We ran DFT-r2SCAN on NpIn7 in Fm-3m and found that its computed electronic band gap is 0.00 eV.
When Nb3B2 in P4/mbm is calculated with DFT-r2SCAN, the ρλ figure of merit along the worst transport axis is 17.5 ×10⁻¹⁶ Ω m².
When WNi6Ag in P4/mmm is calculated with DFT-r2SCAN, the g(EF) is 0.46 per eV per atom.
When Sr2Au3Ga6 in P-62m is calculated with DFT-r2SCAN, the plasma frequency ωp is 3.91 eV, the √⟨v_F²⟩ is 5.77 ×10⁵ m/s, the electrical resistivity times electron MFP is 20.1 ×10⁻¹⁶ Ω m², the ħω_p,min is 3.46 eV, the ωp,max is 4.68 eV and the resistivity × MFP along the best axis is 13.0 ×10⁻¹⁶ Ω m².
We ran DFT-r2SCAN on Ba5Ta2O9Cl2 in P63/mmc and found that its average QTAIM charge of Ba is 1.61 e, its average QTAIM charge of Ta is 2.90 e, its average QTAIM charge of O is -1.35 e and its average QTAIM charge of Cl is -0.85 e.
We ran DFT-r2SCAN on TbWO4Br in P-1 and found that its average volume of terbium atoms by Bader partitioning is 14.4 Å³, its average volume of tungsten atoms by Bader partitioning is 11.1 Å³, its average volume of oxygen atoms by Bader partitioning is 16.0 Å³ and its average volume of bromine atoms by Bader partitioning is 35.7 Å³.
When Ba2ScPuS6 in P21/c is calculated with r2SCAN+rVV10, the average QTAIM charge of Ba is 1.52 e, the average QTAIM charge of Sc is 1.87 e, the average QTAIM charge of Pu is 1.95 e and the average QTAIM charge of S is -1.14 e.
We ran DFT-r2SCAN on TiNb5C6 in C2/m and found that its Vzz at the Ti nucleus is -0.08 ×10²¹ V/m², its (Vxx − Vyy)/Vzz at the Ti site is 0.23, its modulus of the titanium nuclear quadrupole coupling e²Qq/h is 0.460 MHz and its highest Ti NQR frequency is 0.098 MHz.
When TaNb14Sb in P4/mmm is calculated with DFT-r2SCAN, the volume is 18.3 Å³/atom.
We ran DFT-r2SCAN on Ti2Al3 in Fdd2 (remark: metallic, and in good metals electrons carry most of the heat) and found that its κe (Wiedemann–Franz, 300 K) is 25 W/(m·K), its Pugh's ratio B/G is 1.46, its longitudinal acoustic velocity is 7.84 km/s, its transverse sound velocity is 4.69 km/s, its average elastic wave velocity vm is 5.19 km/s, its θ_Debye is 614 K and its minimum lattice contribution to the thermal conductivity is 1.5 W/(m·K).
When dittmarite-type KMnPO4·H2O is calculated with r2SCAN+U, the Vzz at the K nucleus is -1.65 ×10²¹ V/m², the (Vxx − Vyy)/Vzz at the K site is 0.10, the modulus of the potassium nuclear quadrupole coupling e²Qq/h is 2.40 MHz, the highest K NQR frequency is 1.20 MHz, the Vzz at the Mn nucleus is -1.42 ×10²¹ V/m² and the (Vxx − Vyy)/Vzz at the Mn site is 0.16.
When Ca5MgAu6 in Immm is calculated with DFT-r2SCAN, the ε2^inter(3 eV) is 5.4 and the ε2^inter(5 eV) is 4.4.